Simulation summary

When a pair of neutral Be and Cd atoms in vacuum (positive sign corresponds to δ+ on Cd, lowest electronic state obtained) is calculated with scalar-relativistic r2SCAN, the dipole moment μ at an interatomic distance of 0.4 Å is -0.85 D, the dipole moment μ at an interatomic distance of 0.45 Å is -1.01 D, the dipole moment μ at an interatomic distance of 0.5 Å is -1.24 D, the dipole moment μ at an interatomic distance of 0.6 Å is -2.38 D, the dipole moment μ at an interatomic distance of 0.7 Å is -2.51 D and the dipole moment μ at an interatomic distance of 0.8 Å is -0.29 D.
We ran r2SCAN+rVV10 on an O atom (in C5H13O2Si; bonded to C and Si, and to 2 Mo of the surface) of reacted Si(nPr)(OMe)3 (split into C5H13O2Si (on Mo) and CH3O (on Mo)) on adsorbate-free Mo (110) facet (0.65 nm⁻² coverage) (remark: other products may be lower) and found that its length of the O–C bond is 1.45 Å, its length of the O–Si bond is 1.79 Å, its min. O-Mo bond length (to surface) is 2.27 Å, its max. O-Mo bond length (adsorbate-substrate) is 2.42 Å and its height above the topmost non-hydrogen atom of the adsorbate-free surface is 1.9 Å.
We ran DFT (r2SCAN) on H at the Σ7 symmetric tilt GB with (321) boundary plane and [-111] rotation axis in fcc Cu (Γ = 1/0.96 atoms/nm²) (remark: not checked against measurements) and found that its E_seg^FS of an interstitial solute from bulk Cu, solute kept at its as-cleaved position (negative = bound) is -0.75 eV.
We ran r2SCAN+rVV10 on a two-Si-backed N dangling-bond trap near Si3N4 on polar-face Al0.25Ga0.75N (5.5 Å into the amorphous Si3N4 from interface 1, the metal face, (0001), of Al0.25Ga0.75N against Si3N4, total charge 0, reaction: N• + H2 → N-H + H) (remark: one path at one site in one model; the released atom ends up bonded, not free; the start is hardly a minimum; not checked against measurements) and found that its relative energy of the initial state (zero: separated neutral dangling bond and H2 gas molecule) is 0.99 eV.
When bismuth-doped germanium (Fd-3m) with a substitutional dopant concentration of 6.8×10²⁰ cm⁻³ (1.56 at.%) (neutral dopants on a regular lattice, r2SCAN cell of the dopant-free crystal, SOC off, L valley used for the CBM) is calculated with HSE06 on r2SCAN geometries (remark: this method missed its lab check; the sampled k-points may miss some valleys), the blue shift of the absorption edge of the undoped host at the same electron concentration in jellium is 0.438 eV, the conductivity effective mass of the undoped host with an equal electron concentration in jellium is 0.166 m_e and the unscreened plasma energy ħω_p of the undoped host at the same electron density in jellium is 2.38 eV.
We ran DFT (r2SCAN) on P on O's site in InGaZnO4 [P2/m] (with its cations ordered, on the O site with 2 Ga + 2 Zn neighbours at a mean 2.03 Å, net spin 0 μB at charge +1 and 1 μB at charge 0, in a metastable form at charge +1) (remark: one charge is never the lowest (negative U); such energies were too low in their lab check) and found that its E_abs for electron photoemission to the conduction band from q = 0 (vertical) is 1.65 eV and its vertical luminescence energy for valence-band hole capture, initial defect charge 0 is 0.15 eV.
We ran DD-r2SCAN on a missing Zr atom in monoclinic zirconia [#14] (net spin moment: 1 μB for charge -1, 0 μB for charge -2, metastable defect configuration for charge -1) (remark: one charge is never the lowest (negative U); the host also self-traps holes; such values missed their lab check) and found that its emission bandwidth at 0 K for hole capture by a center of charge -2 is 0.55 eV.
When the reaction O-H* + O-Si(SiCl3)Cl2* → (O)2Si(SiCl3)Cl* + HCl (later ligand exchange; following O-H* + Si2Cl6 → O-Si(SiCl3)Cl2* + HCl; the grafted Si is bonded to one O of the surface; SiCl3 = trichlorosilyl) on Si(100)-(2×1), with one OH and one H on each dimer, and every OH on the same side of the row (1.18 nm² cell) is calculated with ωB97M-V//r2SCAN+rVV10 (remark: r2SCAN+rVV10 missed its lab check on barriers; may be largely strain), the activation energy barrier (Ea) is 1.05 eV and the barrier for the back reaction of the adsorbed products is 0.38 eV.
When Rh(CH2CHCHCH) on Rh(111) is calculated with r2SCAN+rVV10//rev-vdW-DF2 (remark: the same calculation in rev-vdW-DF2 missed its lab check; the slab's lower magnetic state isn't used), the formation energy E_f with respect to solid rhodium and gaseous CH4 and H2 is 4.46 eV.
We ran a collision-limit estimate on ωB97M-V//PBE0-D3(BJ) with Lindemann falloff on the gas-phase reaction CH3C(CH3)NC(CH3)O → CH3C(CH3)N + CH3CO (remark: not checked against measurements) and found that its log10 of the upper-bound first-order rate constant (s⁻¹) at 300 °C under 100 Pa of N2 is -9.9.
When the reaction [C2H3O2]* + Ru(C6H6)(chd) → [C2H3O2]Ru(C6H6)* + chd (Ru(C6H6)(chd) = (benzene)(1,3-cyclohexadiene)ruthenium) at a full inhibitor layer of acetic acid (bound by AcOH + NH2* → C2H3O2* + NH3; 4.3 per nm²), less one molecule per cell, on NH2/NH-terminated amorphous Si3N4 (4.3 NH2/nm², 4.3 NH/nm²) (A = 1.16 nm² per cell) is calculated with optB88-vdW//r2SCAN+rVV10 (remark: not checked against measurements; its edge-sharing tetrahedra may be unusually reactive; one patch of a glass that a learned potential made; the slab has a lower form), the E(separated products) − E(separated reactants) is 2.05 eV.
We ran DFT (r2SCAN) on an O atom (bonded to 2 In and 1 Zn; 2.80 Å from the defect) at an O vacancy holding two H (charge +2; as one H on metal and a hydroxyl; the missing O was bonded to 2 In and 1 Ga; nearest metals Ga at 1.8 Å, In at 2.2 Å, In at 2.4 Å, Ga at 3.4 Å and Zn at 3.5 Å) in amorphous In-Ga-Zn-O (In:Ga:Zn = 3:1:2) (remark: not checked against measurements; a learned potential made the glass; without the cell's charged background, about 0.2 eV higher per unit of positive charge; with the core hole its sign may differ) and found that its initial-state O 1s binding energy relative to the average for oxygen in the defect-free film is -0.42 eV and its initial-state ΔBE(O 1s) vs. the same atom without the defect is 0.29 eV.
We ran ωB97M-V/SMD//B3LYP-D4 on the first transition state in the aqueous cleavage of the Si-O bond of SiF3-OSi(OH)3 (a cluster model of SiO2) by HO2⁻ (keeping its O-O bond) (3 further explicit waters, etchant at 1 mol/L, associative path; at this point: Si-O forms) and found that its WBI of the Si–O bond to the leaving group is 0.79, its IAO partial charge of the central Si is 2.07 e, its leaving-oxygen IAO charge is -1.03 e and its Wiberg index of the developing Si···O bond is 0.24.
We ran hybrid DFT (HSE06) on interstitial O2 in amorphous In-Zn-O (In:Zn = 1:1) (at a site beside a void where it rests at charge 0 as a triplet O2 molecule, with O bonded to Zn at 2.39 Å, and O bonded to Zn at 2.46 Å, Fermi level at the conduction band minimum, against O2 gas) (remark: a learned potential made the glass; not checked against measurements, and a related check on crystals missed; without dispersion; one site in one model; includes a lasting rearrangement of the glass) and found that its formation energy at charge -2 is 0.58 eV.
We ran HSE06-D3(BJ)//r2SCAN+rVV10 on the reaction Si2H6(g) → SiH3* + SiH3* (dissociative adsorption; SiH3 goes to the C atom and SiH3 to the Si atom) at an atom of a step's edge and a top atom bonded to it (bare Si and bare C) on otherwise H-covered 4H-SiC(000-1) with bilayer steps (2.62 nm² cell) (remark: r2SCAN+rVV10 missed its lab check on barriers) and found that its forward reaction barrier from the adsorbed state is 0.01 eV, its transition-state energy relative to the separated reactants is -0.84 eV and its overall barrier height, largest energy difference between any state and a later, higher one is 0.01 eV.
When the TS of the protolysis MoO2I2(g) + HCl(g) → MoO2ClI(g) + HI(g) (on the singlet potential energy surface) is calculated with ωB97X-D3(BJ), the length of the developing hydrogen–iodine bond is 1.76 Å and the Mayer bond order of the forming H-I bond is 0.64.
We ran r2SCAN on r2SCAN+rVV10 geometries on an antipolar Pbca HfO2 (010) slab in vacuum (6 cation layers) (Miller indices referred to a 10.0 × 5.2 × 5.0 Å cell, 5 H2O adsorbed per 50 Å² surface cell on each side) (remark: not checked against measurements) and found that its energy with respect to the bulk monoclinic (P21/c) phase and isolated H2O at 0 K is -34.1 meV per cation and its total energy of the corresponding bulk phase relative to the bulk m-phase (P21/c) is 44.1 meV per cation.
We ran PBE0-D3(BJ) on the gas-phase reaction GaCl3(py) → GaCl3 + pyridine (py: pyridine) and found that its length of the Ga-N bond to the dissociating ligand before dissociation is 2.035 Å, its total WMBO to the leaving ligand is 0.46, its relaxed force constant of the dissociating bond is 137 N/m, its Bader charge of the leaving ligand in the reactant is 0.16 e and its De to unrelaxed fragments is 189 kJ mol⁻¹.
When a C atom (in CH3Cl3Mo; bonded to 3 H and Mo) of the adsorbed product of the step O-MoCl4* + AlMe3 → O-MoMeCl3* + AlMe2Cl (earlier: MoCl5 binds at O-H and loses Cl as HCl) on α-cristobalite SiO2(101) surface with 4.9 single silanol groups per nm² (0.61 nm⁻² coverage) is calculated with r2SCAN on r2SCAN+rVV10 geometries (remark: the product may have lower forms), the ground-state Bader charge of C is -0.37 e, the Bader charge of C with the core hole (hole charge included) is -1.22 e and the core-hole-induced increase in the adsorbate's Bader electron count (overestimates CT) is 0.17.
When F adlayer on the Si-terminated NiSi2(111) surface (in-plane cell area 1.15 nm²) is calculated with RPBE//rev-vdW-DF2 (remark: not checked against measurements), the average formation energy per adsorbate at a coverage of 0.9 nm⁻², relative to gas-phase F2 is -4.03 eV, the average formation energy per adsorbate at a coverage of 2.6 nm⁻², relative to gas-phase F2 is -4.03 eV, the average formation energy per adsorbate at a coverage of 5.2 nm⁻², relative to gas-phase F2 is -3.89 eV and the average formation energy per adsorbate at a coverage of 7.8 nm⁻², relative to gas-phase F2 is -3.80 eV.
When a free-standing 0.32 nm thick (11-20) film of Pd2Si [P-62m] (5 atomic layers, unlike faces with the top one Pd-terminated and cut 0.44 Å above the next Pd layer) is calculated with DFT (r2SCAN), the geometry-optimised interlayer separation (layers 1 and 2 from the top) is 0.555 Å, the geometry-optimised interlayer separation (layers 2 and 3 from the top) is 0.656 Å and the geometry-optimised interlayer separation (layers 3 and 4 from the top) is 0.057 Å.
When a surface Ru atom (bonded to 6 Al and 4 Ru, and to 2 C of the adsorbate; 0.1 Å above the adsorbate-free surface's top heavy atom; one of 2 alike) beside intact adsorbed benzotriazole on clean RuAl(110) surface (1.00 nm⁻² coverage) is calculated with r2SCAN+rVV10, the shortest Ru-Al bond distance is 2.55 Å, the longest Ru–Al bond is 2.68 Å, the shortest Ru-Ru bond distance is 2.96 Å, the Ru-Ru bond length (max) is 3.10 Å, the distance from Ru to the nearest C atom of the adsorbate is 2.18 Å and the longest Ru–C bond length to the adsorbate is 2.25 Å.
When an O vacancy holding one H in amorphous In-Zn oxide (In:Zn = 5:1) is calculated with hybrid DFT (HSE06) (remark: a learned potential made the glass; not checked against measurements; only 10 of 21 sites gave a value; in r2SCAN it would probably ionise first at most sites), the std. dev. of the lowest single-hop energy barrier over sites, H migration among metal sites, charge state +1 is 0.60 eV.
When layered hexagonal AlN co-doped with 8.33 cat% Ca and 8.33 cat% Si, held flat (fully relaxed Al40Ca4Si4N48 supercell, one special quasi-random structure) is calculated with DFT (PBEsol) (remark: not checked against measurements), the lattice constant a is 3.351 Å and the c is 4.181 Å.
We ran ωB97M-V/SMD//B3LYP-D4 on In-Sb bond breaking by HCl(aq) in InSb modeled as an InCl2(H2O)-SbH2 cluster (pathway with the new ligand coordinating to the metal first, 3 additional explicit waters, preformed etchant complex at 1 mol/L) (remark: this method missed its lab check; the metal has fewer neighbors than in many solids, so may react far more easily than its film; the metal may hold too few waters; ωB97M-V's barriers on metals are below measured ones) and found that its gas-phase electronic energy term in the Gibbs free energy barrier ΔG‡ at 25 °C is 145.0 kJ mol⁻¹, its implicit solvation term in ΔG‡ (25 °C) is -50.6 kJ mol⁻¹, its ZPE contribution to ΔG‡ at 25 °C is -14.8 kJ mol⁻¹, its thermal enthalpy contribution to ΔG‡ at 25 °C is -1.0 kJ mol⁻¹ and its entropic barrier −TΔS‡ at 25 °C is 0.9 kJ mol⁻¹.
We ran PBEsol on rescaled r2SCAN geometries on C in an interstitial position in palladium (Pd) [#225] (most favorable site, C 6-fold coordinated to Pd, μ_C referenced to CH4 consumed and H2 formed) (remark: the same calculation in r2SCAN missed its lab check on heats of solution; run without spin, though r2SCAN would give the crystal moments) and found that its dissolution energy neglecting zero-point vibrations is 1.65 eV and its solution energy including r2SCAN zero-point energy is 1.09 eV.
We ran ωB97M-V//ωB97X-D3(BJ) on the entrance complex for the RuCl(CO)3 + HCl abstraction channel of the gas-phase H + RuCl2(CO)3 reaction (doublet state) (remark: not checked against measurements) and found that its relative enthalpy ΔH at 298 K (isolated reactants taken as zero) is -149.8 kJ mol⁻¹.
We ran DLPNO-CCSD(T)/CBS//B3LYP-D4 plus ωB97M-V/SMD solvation on silicon–fluorine bond hydrolysis in SiH3-F by liquid water (3 additional explicit water molecules, pure water, associative mechanism) (remark: this method missed its lab check) and found that its Gibbs free energy barrier at 25 °C (largest rise from the reactants or any preceding minimum) is 79.7 kJ mol⁻¹ and its log10 of the Eyring rate constant per bond (s⁻¹) in pure water at 25 °C is -1.2.
We ran optB88-vdW//rev-vdW-DF2 on atomic H adsorbed on Al-terminated θ-CuAl2(001) precovered with 2.7 (Cp) per nm² (in-plane cell area 1.83 nm²) (remark: the same calculation in rev-vdW-DF2 missed its lab check on clean surfaces; the clean surface's cell may differ in width) and found that its change in adsorption energy relative to the clean surface (positive = weaker binding) is 0.10 eV.
We ran r2SCAN+rVV10 on a single Mo adatom on W(110) with Cu in a quarter of its top layer (remark: this method missed its lab check on metal adatoms; the added element's arrangement is assumed) and found that its ΔE_ads from the free atom (negative = exothermic) is -5.142 eV.
When gaseous ZnF (name: zinc monofluoride) is calculated with ωB97X-D3(BJ), the zero-point vibrational energy is 0.037 eV and the harmonic frequency ωe is 600 cm^-1.
We ran detailed balance with unit sticking on RPBE//rev-vdW-DF2 on AlF3 on Al/Co-terminated CoAl(110) (remark: the same calculation in rev-vdW-DF2 missed its lab check on binding energies) and found that its log₁₀ of the desorption rate coefficient in s⁻¹ at 200 °C is 4.6, its log₁₀ of the desorption rate coefficient in s⁻¹ at 300 °C is 6.7 and its log₁₀ of the desorption rate coefficient in s⁻¹ at 400 °C is 8.1.